Formula, Space group, Theory, Energy of mixing from TaCo3Al2 and TaNi3Al2 in the P4/mmm structure [meV/atom]
Al4Ni5CoTa2, I4/mmm, r2SCAN, 8.968